First-principles data

Q: What does CHGNet 0.3.0 (machine-learned potential) give for orthorhombic SbVO4 (space group Cmmm)?
A: The cell volume per atom is 11.6 Å3/atom.

Task: estimate the GGA-PBE result for trigonal Ta5Cr3Al2C6 (space group P3m1) (-1.5% isotropic strain within the (0001) plane).
Answer: length of lattice vector a 3.037 Å, lattice constant c 23.60 Å, D_calc 10.46 g/cm3, mean distance to the closest neighbouring atom 2.214 Å, distance from chromium to the closest atom in its first coordination shell 2.086 Å and longest Cr–X distance (X = first-shell neighbor) 2.104 Å

Q: What does GGA-PBE give for 4H-SiC (space group P63mc) (-0.8% biaxial strain in the (0001) plane)?
A: The εzz (z normal to the (0001) plane) is 0.154 %.

Q: What does PET-OMat-S (machine-learned potential) give for monoclinic WMo6CrN8 (space group Pm) (-1% isotropic strain within the (001) plane)?
A: The cell volume per atom is 9.7 Å3/atom.

Q: What does GGA-PBE give for Na2PdI6 (space group I4/mmm)?
A: The heat of formation is -0.66 eV per atom.

Q: What does PET-OMAD-S (machine-learned potential) give for trigonal AsAlNSb (space group P3m1) (remark: without LO-TO splitting)?
A: The highest-frequency Γ mode without LO–TO splitting is 657 1/cm.

Q: What does GGA-PBEsol give for orthorhombic ordered Mg0.375Zn0.625Te (space group Pmm2) (Pmm2-ordered, unlike-pair fraction 58%)?
A: The heat of formation is -0.54 eV per atom.

Task: estimate the DFT-LDA result for Mn4GaAlB4 (space group C2/m) (+1.5% biaxial strain in the (010) plane).
Answer: electronic density of states near the Fermi level (within about 0.2 eV) 0.707 states/eV per atom, degree of spin polarisation around EF 12.81 % and largest single-site spin moment (m_max) 0.332 μB